Computed values

bare W(110), surface W atom (bonded to H and 10 W, and to S of the adsorbate; level with the adsorbate-free surface's top heavy atom) beside reacted BuSH (split into C4H9S (on W) and H (on W)), coverage 0.88 per nm² | r2SCAN+rVV10 (remark: other products may be lower) | bond length W-H 1.99 Å | shortest bond length W-W 2.73 Å | longest bond length W-W 3.24 Å | bond length W-S (to the adsorbate) 2.40 Å